Simulation summary

r2SCAN+rVV10 predicts that the reaction Ru(tmm)(CO)3 → Ru(tmm)(CO)2* + CO* (Ru(tmm)(CO)3 = tricarbonyl(trimethylenemethane)ruthenium) at a full inhibitor layer of phenol (bound by phenol → C6H5O* + ½ H2; 2.5 per nm²), less one molecule per cell, on clean Ru(0001) (supercell area of 1.57 nm²) has a Bader charge of the reacting C atom at the transition state of 0.47 e.